DFT results

(11-20) wurtzite silver bromide surface, slab thickness = 8.7 Å / PET-MAD-S 1.6 (machine-learned potential) / surface energy: 0.10 J/m²
(110) tetragonal Al4NiPtCo2 surface (P4/mmm), slab thickness = 9.9 Å / PET-OMat-S (machine-learned potential) / surface energy: 1.72 J/m²
wurtzite ZnS (P63mc), (10-10) surface, 6.7 Å film / DFT-PBEsol (remark: doubtful: it includes the strain energy of another functional's geometry) / surface energy: 0.46 J/m²
trigonal lanthanum oxyselenide (La2O2Se) (P-3m1), (11-20)-oriented surface, slab thickness = 8.1 Å / PBE+D3(BJ) (remark: doubtful: it includes the strain energy of another functional's geometry) / surface energy: 1.09 J/m²